1. TiAl2 on InAs(001): r²SCAN with HSE06 band edges (remark: this method failed its lab check) Schottky barrier to the conduction band -0.44 eV, Schottky barrier to the valence band 0.69 eV
2. Pt(111) covered by Ta2O5(100): r²SCAN+rVV10 (remark: an idealized interface; this method failed its lab check) inverse interfacial capacitance density including ionic relaxation -1.5 m²/F, extra SiO₂-equivalent thickness with electronic and lattice screening -0.5 Å
3. germanium replacing silicon at the interface between TiN(001) and Si(001), incorporated dose: 1.35x10^14 at/cm2: HSE (remark: an idealized interface; the same calculation in r2SCAN failed its lab check) E(Si site, interior of Si) − E(main interface site) 0.15 eV, E_rel (substitutional, Si atomic layer 3, main interface site = 0) 0.08 eV, energy of the substitutional solute in the first atomic layer on the Si side, relative to the primary interface site 0.00 eV
4. I-42d ZnSnAs2(100) on I-42d CdSnP2(100), fit 2: r²SCAN+rVV10 ideal work of separation 1.70 J m⁻², closest atomic contact across the interface 2.39 Å, interfacial dipole shift 0.01 eV